Computed values

MgHf2In3 in Cmmm, Al substituting for Mg, 1 in 6 | PBEsol | density of states within about 0.4 eV of the Fermi level: 0.396 states/eV per atom
MgPd3Au3 in P63/m, (10-10) surface, 12.8 Å film | WC | calculated band gap: 0.00 eV
orthorhombic Te3 Y2 in Fddd, (001) face, 6.4-Å-thick slab | HSE06 | mean distance to the nearest neighbour: 2.974 Å | distance between the film's outermost nuclei: 4.387 Å | shortest distance between two atoms: 2.935 Å
rhombohedral Al4C3 in R-3m, vanadium at the Al position (4-fold site), site fraction 1/36 | AM05 | net spin moment of the cell: 1.932 μB | largest spin moment on one atom: 1.306 μB
tetragonal Cu2 Fe1 Pt9 in P4/mmm, neutral Pt vacancy (VPt) (site 1 of 4), 48-atom supercell | PBEsol (remark: not the ground state; doubtful) | net spin moment of the cell: 15.16 μB
trigonal Cr1 Li1 Se2 in P-3m1, (10-10) face, 9.5-Å-thick slab | r²SCAN+rVV10 | surface energy: 0.89 J/m²
triclinic S5 Se3 in P1 | rev-vdW-DF2 (remark: doubtful) | hole mass (harmonic mean over directions): 0.322 m_e
CaHgBr2 in R-3m | PBEsol | lowest optical phonon at the zone centre (negative if imaginary): 14.81 cm⁻¹
tetragonal Ag1 Y5 in P4/mmm, Sc at the Y position (ScY) (site 1 of 3), site fraction 1/20 | PBEsol | substitution energy: 0.12 eV
cubic Fe3 Ge1 in Fm-3m, (110) face, 6.0-Å-thick slab | HSE06 | density of states within about 0.2 eV of the Fermi level: 0.316 states/eV per atom | largest spin moment on one atom: 3.184 μB
monoclinic Li2 Mg1 S2 Se2 Si1 in C2 | PBEsol (remark: doubtful) | electron effective mass: 0.28 electron masses
tetragonal Al5 Co1 Ti1 in P4/mmm, neutral Co-on-Al antisite (CoAl) (11-fold site), relative to the pure elements, supercell of 28 atoms | r2SCAN | formation energy: 0.84 eV
cubic Ni7 V1 in Fm-3m, Cr at the vanadium position (Cr_V), site fraction 1/4 | r2SCAN (remark: doubtful) | lattice constant a: 7.008 Å | mean distance from the doped site to its 12 nearest neighbours: 2.505 Å | change in volume per atom: 0.330 %
orthorhombic Al1 Ge2 La1 in Cmcm | LDA (remark: doubtful: it includes the strain energy of another functional's geometry) | formation energy: -0.50 eV per atom
trigonal Br1 Cu1 I1 Na1 in P3m1, (11-20) face, 10.8-Å-thick slab | AM05 | electron affinity: 2.02 eV
Na2AuSn3 in P63/mmc, W substituting for Na (6-fold site), 1 in 8 | HSEsol (remark: doubtful: the moment doesn't fit the electron count, so bands are partly filled on this k-mesh) | net spin moment of the cell: 2 μB | largest spin moment on one atom: 1.278 μB